Computed values

the gas-phase reaction Al(CH3CH(CH3)O)(C2H5)2 → Al(C2H5)2(CH3) + CH3CHO was studied in RPBE//PBE0-D3(BJ) (remark: not checked against measurements), where its reaction enthalpy at 298 K equals 128.3 kJ/mol.
Within ωB97M-V//ωB97X-D3(BJ), the reactant complex of the gas-phase protolysis RhCp(CO)2 + HCOOH → Rh(HCOO)(CO)2 + CpH (singlet state) (remark: not checked against measurements) is found to have an enthalpy at 298 K relative to the separated reactants of -27.7 kJ/mol.
hydroxylated m-HfO₂(1̄11) (2.3 terminal and 2.3 bridging OH nm⁻²) after exchange of 0.8 OH nm⁻² for F (A = 1.31 nm² per surface cell) was studied in r2SCAN+rVV10 (remark: from a provisional projection), where its mean ICOHP of the intact back bonds to O before the modification (surface Hf bonded to 1 F of the added atoms) equals -4.87 eV and its mean ICOHP of the intact back bonds to O after the modification (surface Hf bonded to 1 F of the added atoms) equals -4.05 eV.
Within HSE06, a C dopant on a Si site (CSi) in β-silicon nitride (charge +1, spin 1/2, about Cs symmetry, nucleus: C with 3 N at 1.37 to 1.40 Å, part of the defect, 2.51 Å from the atom with the most spin) is found to have an isotropic ¹³C hyperfine coupling a of 0.31 MHz, an axial ¹³C hyperfine coupling b (A∥ = a + 2b) of 0.84 MHz and a net spin on the atom (in its Voronoi cell) of -0.001 electrons.
Ti_Ga + H near the interface of amorphous Al₂O₃ on amorphous InGaZnO₄ (depth in a-InGaZnO₄ = 2.2 Å, relative to interface 1) was studied in r2SCAN (remark: one site in one model; not checked against measurements), where its binding energy (positive if bound) relative to a free H atom (Fermi level at the VBM of amorphous InGaZnO4) equals 4.61 eV, its binding energy (positive if bound) relative to a free H atom (Fermi level at mid-gap of amorphous InGaZnO4) equals 3.85 eV and its binding energy (positive if bound) relative to a free H atom (Fermi level at the CBM of amorphous InGaZnO4) equals 3.10 eV.
Within CCSD(T)//ωB97X-D3(BJ), the gas-phase dissociative electron attachment e⁻ + SnH3(SiH3) → SnH2(SiH3) + H⁻ (remark: not checked against measurements) is found to have a thermochemical threshold energy at 0 K of 2.42 eV.
Within detailed balance with unit sticking on rev-vdW-DF2, SiO on Al/Rh-terminated RhAl(110) (remark: this method missed its lab check on binding energies) is found to have a log10 of the desorption rate constant in s⁻¹ (200 °C) of -12.3, a log10 of the desorption rate constant in s⁻¹ (300 °C) of -7.2 and a log10 of the desorption rate constant in s⁻¹ (400 °C) of -3.7.
the gas-phase EI fragmentation CuCl(NH₃) + e⁻ → [Cu(NH₃)]⁺ + Cl + 2e⁻ was studied in PBE0-D3(BJ)//ωB97X-D3(BJ) (remark: not checked against measurements), where its thermochemical threshold energy at 0 K equals 10.74 eV.
the gas-phase reaction InMe2Cl + NH3 → InMeCl(NH2) + CH4 was studied in r2SCAN-D4//PBE0-D3(BJ) (remark: not checked against measurements), where its reaction enthalpy at 298 K equals -33.0 kJ/mol.
Within HSE06 ΔSCF on r2SCAN geometries, an In atom (with a share of the trapped electrons; neighbours O at 2.10, 2.15, 2.25 and 2.30 Å; nearest metal In at 2.84 Å; 1.83 Å from the defect) at an O vacancy (charge 0; the missing O was bonded to 4 In; nearest metals In at 1.7 Å, In at 1.8 Å, In at 2.5 Å, Zn at 2.9 Å and In at 2.9 Å) in a-In-Zn-O (cation ratio In:Zn = 1:2) (remark: not checked against measurements; a learned potential made the glass; includes a lasting rearrangement of the glass) is found to have a core-level In 3d binding-energy shift (relative to its element's mean in the defect-free film) of 0.18 eV.
Within B2GP-PLYP-D3(BJ)//ωB97X-D3(BJ), gaseous GeHMe (name: hydrido(methyl)germanium) (remark: not checked against measurements) is found to have a vertical ionization energy of 8.74 eV, an adiabatic ionization energy of 8.31 eV, a vertical electron affinity of 0.65 eV, an adiabatic electron affinity of 0.73 eV and an anion vertical detachment energy of 0.75 eV.
SiCl2SiCl3 adsorbed on Si-terminated tetragonal MoSi2(112) precovered with 3.2 CH per nm² (lateral cell area: 1.24 nm²) was studied in RPBE//rev-vdW-DF2 (remark: the same calculation in rev-vdW-DF2 missed its lab check on clean surfaces), where its formation energy (against HCl(g), SiH4(g) and H2(g)) equals -3.83 eV and its change in adsorption energy from the clean surface (positive if weaker) equals -0.06 eV.